We ran PET-MAD, on structures that it relaxed and DFT didn't on the (001) Ag3Sb surface (space group No. 59) (remark: on (001), next to Ag) and found that its H2 dissociation barrier starting from the gas-phase molecule, with energies and relaxed structures from a machine-learned interatomic potential is 1.30 eV, its energy of the H2 dissociation transition state, optimised and evaluated with a machine-learned interatomic potential is 1.30 eV and its MLIP energy of adjacent coadsorbed H2 fragments (MLIP-relaxed structures) is 1.10 eV.